- CuAlS2 (R-3m): DFT-HSE06 calculated band gap 2.55 eV; vs observed: CuAlS2 (chalcopyrite, I-42d): band gap = 3.5 eV
- ScIn3 (I4/mmm): DFT-HSE06 density of states within about 0.2 eV of the Fermi level 0.454 states/eV per atom, mean Fermi velocity 8.370 10⁵ m/s
- BeHg3Te4 (I-42m): PET-OMAD-S (machine-learned potential) shear modulus (Hill average) 15.33 GPa, Young's modulus (Hill average) 41.38 GPa, elastic constant C11 58.00 GPa, elastic constant C12 39.95 GPa, elastic constant C13 39.99 GPa, elastic constant C33 57.60 GPa
- ordered TiPtSi0.75Ge0.25 (P-43m): PET-OMAD-S (machine-learned potential) transverse speed of sound in a polycrystal 2.670 km/s, elastic Debye temperature 348.1 K
- Li2AgAs (P6_3/mmc): PET-OMat-S (machine-learned potential) (remark: without LO-TO splitting) top optical phonon 420 cm-1
- Mg2ZnCd3Se3Te3 (Cm): HSE12 (remark: doubtful: it includes the strain energy of another functional's geometry) energy of mixing from MgCdSeTe and ZnCdSeTe in the R3m structure -0.039 meV/atom
- Ge2RuNbO6 (R3): vdW-DF2 volume 15.8 Å³/atom
- B7NP6 (R3): PET-OMat-S+D3(BJ) (machine-learned potential) lowest optical phonon at the zone centre (negative if imaginary) 307.1 cm⁻¹
- ordered Fr3SeI0.5Br0.5 (P-6m2), (0001) in-plane biaxial strain of -1%: DFT-PBEsol calculated smallest direct gap 1.542 eV
- Ag2HgGeS2Te2 (C2): DFT-r2SCAN lattice constant a 13.40 Å, lattice constant b 5.975 Å, lattice constant c 5.966 Å, density 6.189 g/cm³, mean distance to the nearest neighbour 2.462 Å, β of the conventional cell 114.8 °
- Mn3Fe2NiAl6 (Cmmm): DFT-PBEsol density 5.731 g/cm³, mean distance to the nearest neighbour 2.460 Å, lattice constant a 3.988 Å, lattice constant b 11.97 Å, lattice constant c 6.034 Å, mean distance from Fe to its 8 nearest neighbours 2.438 Å
- Ca2CuAl3 (R-3m): DFT-HSE06 density of states within about 0.2 eV of the Fermi level 0.394 states/eV per atom
- Te3SeO8 (C2), external pressure of 4 GPa: PET-MAD-S 1.6 (machine-learned potential) lowest optical phonon at the zone centre (negative if imaginary) 71.03 cm⁻¹
- ZnHfO3 (R3c): WC calculated band gap 3.49 eV
- YNi4Ge (Cmmm): HSEsol density of states within about 0.4 eV of the Fermi level 0.417 states/eV per atom
- Si2GeSn (R3m), at 2 GPa: DFT-r2SCAN lattice constant a 4.037 Å, lattice constant c 19.98 Å, density 4.373 g/cm³, mean distance to the nearest neighbour 2.429 Å, shortest distance from Ge to its first shell of neighbours 2.371 Å, longest distance from Ge to its first shell of neighbours 2.543 Å